Computed values

Within DFT (r2SCAN), a (011) slab of SbO(AsO4) in P212121 (outermost layer O, subsurface O, As and O) is found to have an outward displacement of the outermost O atoms relative to the slab centre of -0.12 Å.
A (10-1) slab of CrO2F2 (chromyl fluoride) in P21/c (outermost layer O, subsurface F) was studied in r2SCAN+rVV10, where its outward displacement of the outermost O atoms relative to the slab centre equals 0.13 Å.
Within DFT (r2SCAN), a (111) slab of NaCl-type yttrium phosphide (outermost layer a half layer of P, subsurface Y) is found to have an outward displacement of the outermost P atoms relative to the slab centre of -0.20 Å.
A (10-10) slab of Tm6FeSb2 in P-62m (outermost layer Tm, subsurface Sb) was studied in r2SCAN+rVV10, where its outward displacement of the outermost Tm atoms relative to the slab centre equals -0.19 Å.
Within DFT (r2SCAN), a (110) slab of MnRh5Al4 in P4/mmm (outermost layer MnRh5Al4, subsurface MnRh5Al4) is found to have an outward displacement of the outermost Rh atoms relative to the slab centre of -0.09 Å, an outward displacement of the outermost Mn atoms relative to the slab centre of 0.10 Å and an outward displacement of the outermost Al atoms relative to the slab centre of 0.02 Å.
The (110) surface of SrPdGa3 in Cmcm (ending in Ga over 2 Ga) was studied in DFT (r2SCAN), where its outward displacement of the outermost Ga atoms relative to the slab centre equals -0.10 Å.
Within DFT (r2SCAN), a (11-1) slab of MgV2O6 (magnesium metavanadate) in C2/c (outermost layer O, subsurface V) is found to have an outward displacement of the outermost O atoms relative to the slab centre of 1.15 Å.
The (111) surface of C4H14MnN8O6 in P-1 (ending in H (out of CH3N) over O, half a plane of H, half a plane of H, half a plane of H, O, N, CH2N (out of CH3N) and CH) was studied in r2SCAN+rVV10, where its outward displacement of the outermost H atoms relative to the slab centre equals -0.43 Å.